Calculated properties

When the (110) surface of Ti5Rh4Pt (P4/mmm) (8.2 Å film) is calculated with HSEsol, the density of states within about 0.2 eV of the Fermi level is 0.687 states/eV per atom.

When a (10-10)-oriented Mg3VRh4 surface (R-3m) (5.0 Å thick film) is calculated with rev-vdW-DF2, the density of states within about 0.2 eV of the Fermi level is 0.783 states/eV per atom.

We ran DFT-PBEsol on the (010) surface of CoAu5In4 (Cm) (8.8 Å film) and found that its density of states within about 0.2 eV of the Fermi level is 0.595 states/eV per atom, its spin polarisation near the Fermi level is -29.28 % and its largest spin moment on one atom is 1.165 μB.

When the (100) surface of MgCu5 (C2/m) (15.5 Å film) is calculated with DFT (r2SCAN), the density of states within about 0.2 eV of the Fermi level is 0.289 states/eV per atom.

We ran HISS on a (11-20)-oriented CoCu3Al6 surface (P3m1) (8.1 Å thick film) and found that its density of states within about 0.2 eV of the Fermi level is 0.209 states/eV per atom.

We ran DFT (r2SCAN) on a (110)-oriented Ta5Mo surface (P4/mmm) (4.6 Å thick film) and found that its density of states within about 0.2 eV of the Fermi level is 1.327 states/eV per atom.

We ran hybrid DFT (HSE06) on a (010)-oriented Ti5Nb surface (Amm2) (9.8 Å thick film) and found that its density of states within about 0.2 eV of the Fermi level is 0.704 states/eV per atom.

When a (001)-oriented CaCu2In surface (Pmma) (21.5 Å thick film) is calculated with HISS, the density of states within about 0.2 eV of the Fermi level is 0.367 states/eV per atom.

When a (110)-oriented Au3Ag2 surface (I4/mmm) (6.1 Å thick film) is calculated with hybrid DFT (HSE06) (remark: doubtful), the density of states within about 0.2 eV of the Fermi level is 0.244 states/eV per atom.

When a (101)-oriented MoIr surface (P4/mmm) (8.9 Å thick film) is calculated with r2SCAN+D3(BJ)-ATM, the density of states within about 0.2 eV of the Fermi level is 0.788 states/eV per atom.

We ran optPBE-vdW on a (001)-oriented Au8AgIn2 surface (Immm) (17.7 Å thick film) and found that its density of states within about 0.2 eV of the Fermi level is 0.333 states/eV per atom.

We ran r2SCAN+SOC on Zr3C2 (R-3m) and found that its density of states within about 0.2 eV of the Fermi level is 0.425 states/eV per atom.